{"compound": "ZrTiTe4", "system": "2D slab, biaxially strained in plane by -3%", "method": "LDA", "work function [eV]": 4.97}